Calculated properties

Mg5Pd6Sn (space group P2/m) by GGA-PBEsol -> lowest zone-center optical phonon frequency (negative if imaginary) 76.77 cm^-1
TaRh (space group P4/nmm) by GGA-PBEsol -> lowest zone-center optical phonon frequency (negative if imaginary) 119.7 cm^-1
VHfTaC3 (space group I4mm) by GGA-PBEsol -> lowest zone-center optical phonon frequency (negative if imaginary) 141.1 cm^-1
Ba2HfOS3 (space group Immm) by GGA-PBEsol -> lowest zone-center optical phonon frequency (negative if imaginary) -45.58 cm^-1
ScPd6Sn2 (space group P-62m) by SevenNet-0 (machine-learned potential) -> lowest zone-center optical phonon frequency (negative if imaginary) 17.18 cm^-1
Fe3CoNi3 (space group R3m) by GGA-PBEsol -> lowest zone-center optical phonon frequency (negative if imaginary) 31.25 cm^-1
Ti2TaNi (space group P4/mmm) by MACE-MPA-0 (machine-learned potential) (remark: doubtful: it relaxed to a cell whose proportions differ from the given one's by over 8%) -> lowest zone-center optical phonon frequency (negative if imaginary) 124.3 cm^-1
ZrFeNiSi2 (space group I-4m2) by GGA-PBEsol -> lowest zone-center optical phonon frequency (negative if imaginary) 168.0 cm^-1